{"formula": "rhombohedral BaOsCl₆", "sg": "R3̄m", "xc": "r²SCAN+rVV10 shifted to the HSE06 gap", "n(0)": 2.11, "electronic part of the relative permittivity (ε_el)": 4.45, "index of refraction n for 589 nm light": 2.33, "optical anisotropy Δn in the long-wavelength limit": 0.042, "birefringence at 589 nm": 0.020, "photon energy at which the direct absorption coefficient reaches 1 μm⁻¹ [eV]": 1.73}
{"formula": "hexagonal MgFe₆As₄", "sg": "P6̄m2", "xc": "DFT (r2SCAN)", "average volume per atom [Å3/atom]": 14}
{"formula": "orthorhombic Hf₃Mn₂Ga₆", "sg": "Pmmn", "xc": "DFT (r2SCAN)", "principal component of the electric field gradient at the manganese site [×10²¹ V/m²]": 4.20, "EFG asymmetry parameter η at the Mn site": 0.20, "magnitude of C_Q(Mn) [MHz]": 33.5, "highest nuclear quadrupole resonance frequency of manganese [MHz]": 9.98}
{"formula": "hexagonal La₃Pt₂AgIn₃", "sg": "P6̄2m", "xc": "DFT (r2SCAN)", "resistivity–mean free path product along the worst axis [×10⁻¹⁶ Ω m²]": 48.3}